Computed values

| formula | case | functional | remark | ¹¹⁵In isotropic hyperfine coupling constant [MHz] | smallest-magnitude principal value of the ¹¹⁵In hyperfine tensor [MHz] | principal value of A(¹¹⁵In) with the second-largest magnitude [MHz] | ¹¹⁵In A-tensor principal value (largest by absolute value) [MHz] |
|---|---|---|---|---|---|---|---|
| non-crystalline In–Ga–Zn oxide with [In]:[Ga]:[Zn] = 1:4:1 | In atom (neighbours O at 2.11, 2.12 and 2.16 Å; nearest metal Ga at 3.35 Å; 1.6 Å from the defect) with the most spin in its sphere at an O vacancy (charge +1; the missing O was bonded to 1 In and 2 Ga; nearest metals In at 1.6 Å, Ga at 2.6 Å, Ga at 3.1 Å, Zn at 3.3 Å and Ga at 3.4 Å) | r2SCAN | not checked against measurements; a learned potential made the glass; this method's Ga and In couplings were 30 to 70% too small in two measured radicals; the isotropic part lacks core polarization; this form is never the stable one in HSE06 | 6768 | 6678 | 6680 | 6947 |